First-principles data

Experimentally, LaGaO3 (orthorhombic perovskite, Pnma) has a band gap of 4.4 eV. Experimentally, LaGaO3 (perovskite, Pnma) has a density of 7.208 g/cm³ (from unit-cell volume). At the HSE level, LaGaO3 in Imma shows a calculated least direct gap of 5.34 eV and a density of 7.25 g/cm³.

According to HSE, LiVP$_{4}$O$_{12}$·6H$_{2}$O in P-1 has a calculated least direct gap of 3.80 eV.